DFT results

Q: What does PBEsol give for Cu$_{2}$ZnHfSe$_{3}$Te (space group Cm, #8)?
A: The mean Hf-site bond distance (CN = 4) is 2.641 Å.

Task: estimate the r2SCAN result for KHf2PbO6 (space group C2/c).
Answer: mean Hf-site bond distance (CN = 4) 1.991 Å

Task: estimate the HSE06+D3 result for W$_{2}$HfS$_{5}$Te (space group Cm, #8).
Answer: mean Hf-site bond distance (CN = 4) 2.480 Å

Q: What does PBEsol give for HfSi4C4Sn (space group Cm)?
A: The mean Hf-site bond distance (CN = 4) is 2.588 Å.

Task: estimate the r2SCAN+D3(BJ) result for HfSSe (space group P2).
Answer: mean Hf-site bond distance (CN = 4) 2.448 Å